Computed values

Q: What does GW (G0W0@r2SCAN) give for In2O6Sr3 [I4/mmm, #139] (start: r²SCAN)?
A: The theoretical energy band gap is 2.8 eV.

Task: estimate the hybrid DFT (HSE06) result for LiBeN [P21/c].
Answer: theoretical energy band gap 3.9 eV

Q: What does hybrid DFT (HSE06) give for silver orthosilicate [P42/n, #86]?
A: The theoretical energy band gap is 2.0 eV.

Task: estimate the DFT-PBEsol result for Ag16BiMg7O32 [I-4].
Answer: theoretical energy band gap 0.0 eV